DFT results

formula	space group	case	theory	remark	result
SrGd2BeO5	Pna2_1, No. 33	-	r2SCAN meta-GGA	-	G 73 GPa; Young's modulus 187 GPa
Pd3Au5	Cmmm, No. 65	-	RPBE	on (221)	Cdl (RPBE) 14.1 μF/cm²; E_pzc from RPBE 0.41 V
Sc5Ge2Sb2	Cmce	-	r2SCAN meta-GGA	-	G 45 GPa; Young's modulus 114 GPa
CuAlSnSe4	I-4	-	r²SCAN+rVV10	-	G 24 GPa; Young's modulus 60 GPa
Zr2MnIr3	R-3m	-	r2SCAN meta-GGA	-	maximum magnetic moment on an individual atom 3.21 Bohr magnetons; μ0M 0.00 T; spin polarization ratio at the Fermi energy (absolute value) 0.00 %; energy of the lowest non-ferromagnetic order relative to the ferromagnetic state -39 meV per magnetic atom
La6Au2C	P2_1/c, No. 14	-	r2SCAN meta-GGA	-	mean atomic volume 30.2 A^3/atom
MgBeSn2P4	I-4	Sb on Sn's site	the study of a defect (r²SCAN, against HSE06's band edges)	-	E_f(defect) at EF = (EV + EC)/2 for the most favorable chemical potentials 1.22 eV; defect formation energy at mid-gap on the lowest-energy site under the most favorable growth conditions 1.05 eV
Mg2Ge2As3P	C2	-	derived from HSE06, and from the study of doping limits (r²SCAN+rVV10, against HSE06's band edges)	-	separation of the n-type and p-type Fermi-level pinning energies 1.33 eV